Simulation summary

With MACE-MPA-0 (machine-learned potential), we obtain for InAl3Se6 [Cm] (remark: without LO-TO splitting) a highest zone-center phonon frequency of 374 cm-1.
With PBEsol, we obtain for Au2CuSn3 [C2/m] (uniaxially strained by -1% along [010]) a longest distance from Cu to its first shell of neighbours of 2.741 Å and a mean transverse strain of 0.422 %.
With PBE, we obtain for Li2RhIn [F-43m] a density of states within about 0.2 eV of the Fermi level of 0.354 states/eV per atom and a mean Fermi velocity of 7.617 10⁵ m/s.
Calculations on HfSn2SiO8 [Cmmm] (-1.5% biaxial strain in the (001) plane) with revTPSS yield a hole mass (harmonic mean over directions) of 1.757 m_e, an energy relative to the unstrained cell of 6.798 meV/atom and a mean in-plane stress, positive in tension of -5.776 GPa.
With PBEsol, we obtain for C7Si [P3m1] a calculated smallest direct gap of 3.048 eV.
With PBEsol, we obtain for HfSnO4 [Cmmm] ((001) plane strained biaxially by +1.6%) a volume of 12.6 Å³/atom.
With PBE, we obtain for LaBiSc2O6 [P3m1] (at 2.5 gigapascals) a lattice constant a of 3.642 Å, a lattice constant c of 11.90 Å, a density of 6.481 g/cm³, a mean distance to the nearest neighbour of 2.202 Å, a shortest distance from La to its first shell of neighbours of 2.325 Å and a longest distance from La to its first shell of neighbours of 2.479 Å.
With PET-OMat-S (machine-learned potential), we obtain for ordered Cd0.5Hg0.5S0.5Te0.5 [P2] a shear modulus (Hill average) of 13.14 GPa, a Young's modulus (Hill average) of 34.10 GPa, a Poisson's ratio (Hill average) of 0.298, a longitudinal speed of sound in a polycrystal of 2.566 km/s, a transverse speed of sound in a polycrystal of 1.377 km/s and an elastic Debye temperature of 150.2 K.